DFT results

| formula | space group | case | method | remark | result |
|---|---|---|---|---|---|
| antipolar Pbca phase of Hf0.5Zr0.5O2 with 6.25% Ti substitution on the cation sublattice | - | coherent with the (111) plane of the polar phase at 0% biaxial strain, in its own most stable orientation, one SQS supercell (Hf15Zr15Ti2O64) | r²SCAN+rVV10 | - | effective coordination number of O 3.4; average bond distance of O to its bonded neighbors 2.132 Å |
| aqueous cleavage of the Si-H bond of Si(OSiH3)3-H (a cluster model of silicon's native oxide) by water (helped by F⁻) | - | 1 M etchant, 3 more waters treated explicitly, associative channel | ωB97M-V/C-PCM//B3LYP-D4 | this method missed its lab check; the change with temperature is unreliable | log10 of the reaction rate per bond in 1/s from the Eyring equation at 80 °C with 1 M etchant -2.1 |
| Al(CH3)I2* dissociation into AlI2* and CH3* on the Al-terminated θ-CuAl2(001) surface | - | - | harmonic transition-state theory on optB88-vdW//rev-vdW-DF2 | the same calculation in rev-vdW-DF2 missed its lab check on barriers | base-10 logarithm of the forward reaction rate constant in s⁻¹ at 200 °C 3.8; base-10 logarithm of the forward reaction rate constant in s⁻¹ at 300 °C 5.2; base-10 logarithm of the forward reaction rate constant in s⁻¹ at 400 °C 6.3; log10 of the reverse reaction rate per site in s⁻¹ at unit coverages and 300 °C 5.6; base-10 logarithm of the reactive sticking coefficient at 300 °C 0.0 |
| Ce-substituted Pca2₁ Hf0.5Zr0.5O2, 18.8% of cation sites | - | zero pressure, single Hf13Zr13Ce6O64 SQS realization, uniform (no nucleation or domain walls) switching through the tetragonal phase | HSE06 on r²SCAN+rVV10 geometries | - | computed band gap Eg (at the transition state) 3.9 eV |
| F atom loss from gaseous MoF2(NH2) to form MoF(NH2) | - | - | r²SCAN-D4//ωB97X-D3(BJ) | not checked against measurements | BDE at 0 K 5.53 eV |
| free-standing HfO2 slab (parent phase: cubic Fm-3m, orientation: (111), cation layers: 5) | - | at +1.5% biaxial strain, bare, held to its symmetry | r²SCAN+rVV10 | not checked against measurements; keeps its phase only while its symmetry is held; the k-mesh can miss a band edge | ionisation energy I (mean of top and bottom faces) 7.07 eV; E_vac − E_CBM averaged over both faces 2.62 eV; computed band gap Eg (counting any surface states) 4.5 eV |
| bixbyite In2O3 | - | Al-H pair (Al(In)–H(i)), charge +1, C1 symmetry, atom: the defect's H, with 1 O as neighbours | DFT (r2SCAN) | - | maximum eigenvalue of the atom's 3×3 on-site Hessian block (all other atoms frozen) 40.9 eV/Å²; on-site IFC (intermediate axis, other atoms fixed) 3.50 eV/Å²; on-site force constant along the softest direction (all other atoms fixed) 2.42 eV/Å²; ΔZPE (H − D, harmonic approximation) 90 meV |
| free pair of neutral iron and nickel atoms | - | lowest state found, impact parameter b = 0, vs. Ecm | scalar-relativistic PBE0 | not checked against measurements | r_min at 1000 eV 0.521 Å; r_min at 3000 eV 0.3693 Å |
| Rh | Fm-3m | vacancy-trapped sulfur, S coordinated by 8 Rh | DFT (r2SCAN) | - | Bader charge on S -0.34 e; V_Bader(S) 13.6 Å³ |
| amorphous In-Ga-Zn-O (In:Ga:Zn = 1:1:2) | - | O vacancy (charge +1; the missing O was bonded to 1 In and 3 Zn; nearest metals Zn at 1.9 Å, In at 1.9 Å, Zn at 2.3 Å, Zn at 2.5 Å and Zn at 3.5 Å) | hybrid DFT (HSE06) | not checked against measurements; a learned potential made the glass | energy relative to the average of the states with one more and one fewer electron (positive means this form is never stable) 0.46 eV |
| Mo(CO)6 on an a-SiO2 slab with surface densities of 2.1 trimethylsiloxy and 2.1 OH per nm² | - | 0.69 intact molecules per nm² | r²SCAN+rVV10 | one small patch, and a learned potential made the glass; the surface is metastable, as it has a lower form | distortion energy of the surface on adsorption 0.03 eV; ΔE_def of the adsorbate 0.02 eV; ΔE_int of the deformed adsorbate and slab -0.74 eV; Ec^nl contribution to E_ads -0.52 eV |
| α-Si3N4 | P31c | Bi incorporated on the Si sublattice, Wyckoff 6c, CN = 4 (N), d_avg = 1.74 Å | r²SCAN with HSE06 band edges + a polaron self-interaction correction | a charge may not be stable; such peaks were too low in GaN; this method missed its lab check on levels | emission peak energy for radiative electron capture in charge state 0 2.70 eV |